Crystal; System; Theory; Remark; Initial-state O 1s binding energy relative to the average for oxygen in the defect-free film [eV]; Change in the atom's initial-state O 1s binding energy on introducing the defect [eV]
amorphous InGaZnO4; "O atom (bonded to 2 In and 1 Ga; to 3 In and 1 Ga without the defect; 2.36 Å from the defect) at an O vacancy holding one H (charge +1; as H on metal; the missing O was bonded to 3 In and 1 Ga; nearest metals In at 1.9 Å, In at 2.1 Å, Ga at 2.4 Å, In at 2.4 Å and Ga at 3.3 Å)"; DFT-r2SCAN; "not checked against measurements; a learned potential made the glass; includes a lasting rearrangement of the glass; without the cell's charged background, about 0.2 eV higher per unit of positive charge; with the core hole its sign may differ"; -0.10; 0.46